DFT results

When CoMoNb6 (I4/mmm) is calculated with r²SCAN, the Mo atomic magnetic moment μ(Mo) is 0.07 μ_B and the Co atomic magnetic moment μ(Co) is 1.51 μ_B.
We ran r²SCAN on CaCo4Sc (F-43m) and found that its Ca atomic magnetic moment μ(Ca) is -0.20 μ_B, its Sc atomic magnetic moment μ(Sc) is -0.54 μ_B and its Co atomic magnetic moment μ(Co) is 1.70 μ_B.
We ran r2SCAN+rVV10 on CeK2Pu2S6 (C2/m) and found that its Ce atomic magnetic moment μ(Ce) is 0.74 μ_B and its Pu atomic magnetic moment μ(Pu) is 4.48 μ_B.
When HfCo2Cu (P4/mmm) is calculated with r²SCAN, the Hf atomic magnetic moment μ(Hf) is -0.19 μ_B, the Co atomic magnetic moment μ(Co) is 0.73 μ_B and the Cu atomic magnetic moment μ(Cu) is -0.04 μ_B.
We ran r²SCAN on CrNiIr2 (P4/mmm) and found that its Cr atomic magnetic moment μ(Cr) is 2.45 μ_B, its Ni atomic magnetic moment μ(Ni) is -0.39 μ_B and its Ir atomic magnetic moment μ(Ir) is -0.30 μ_B.
We ran r²SCAN on Au2InLa8 (C2/m) and found that its In atomic magnetic moment μ(In) is -0.07 μ_B.
When Cl8MnNa2Np (P2/m) is calculated with r2SCAN+U, the Mn atomic magnetic moment μ(Mn) is 4.41 μ_B and the Np atomic magnetic moment μ(Np) is 2.88 μ_B.
When CrNi2O24P6V3 (P1) is calculated with r2SCAN+U, the Cr atomic magnetic moment μ(Cr) is 2.38 μ_B.
When MnTe4Ti (P-3m1) is calculated with r2SCAN+rVV10, the Mn atomic magnetic moment μ(Mn) is 3.53 μ_B and the Ti atomic magnetic moment μ(Ti) is 0.09 μ_B.
When F6LiRbRu (P312) is calculated with r²SCAN, the Ru atomic magnetic moment μ(Ru) is 1.20 μ_B and the F atomic magnetic moment μ(F) is 0.06 μ_B.
When monoclinic Gd2O12W3 is calculated with r²SCAN, the Gd atomic magnetic moment μ(Gd) is 6.88 μ_B.
We ran r²SCAN on FeNi3Pt2 (Fmmm) and found that its Fe atomic magnetic moment μ(Fe) is 3.24 μ_B.
When MnNi12Sb3 (P4/mmm) is calculated with r²SCAN, the Mn atomic magnetic moment μ(Mn) is 3.66 μ_B.
We ran r²SCAN on A-site-ordered perovskite Cu3O12Ru4Sr and found that its Cu atomic magnetic moment μ(Cu) is -0.41 μ_B, its Ru atomic magnetic moment μ(Ru) is 0.94 μ_B and its O atomic magnetic moment μ(O) is 0.10 μ_B.
We ran r²SCAN on Fe2Ni3Al (Cmmm) and found that its Al atomic magnetic moment μ(Al) is -0.04 μ_B.
We ran r²SCAN on CaF11Pd2 (I4/mcm) and found that its Pd atomic magnetic moment μ(Pd) is 0.17 μ_B.